Computed values

The (010) surface of TaVP2 (space group Imm2) (8.2 Å film) was studied in DFT-r2SCAN, where its workfunction equals 4.89 eV.
Within DFT-r2SCAN, a PdIr$_{4}$(100) slab (space group C2/m, #12) (t$_{film}$ = 11.9 Å) is found to have a workfunction of 5.38 eV.
Within DFT-r2SCAN, a monoclinic cobalt monogermanide(110) slab (space group C2/m, #12) (t$_{film}$ = 3.6 Å) (remark: doubtful) is found to have a workfunction of 4.74 eV.
an AgTi(110) slab (space group P4/nmm, #129) (t$_{film}$ = 8.0 Å) was studied in DFT-r2SCAN, where its workfunction equals 4.00 eV.
a SnCu$_{3}$(0001) slab (space group P6$_{3}$/mmc, #194) (t$_{film}$ = 8.5 Å) was studied in DFT-r2SCAN, where its workfunction equals 4.51 eV.
Within DFT-PBE, the (001) surface of MnP-type PdSi (space group Pnma) (12.2 Å film) is found to have a workfunction of 4.53 eV.
Within DFT-r2SCAN, the (0001) surface of VAlO3 (space group R-3) (9.1 Å film) is found to have a workfunction of 3.52 eV.
Within DFT-PBE, the (11-20) surface of CoNiSi4 (space group R-3m) (7.5 Å film) is found to have a workfunction of 4.84 eV.